According to PBEsol, triclinic yttrium scandium tantalum oxide (YScTa2O8) [P1] has an avg. distance from Y to its 7 NNs of 2.311 angstrom.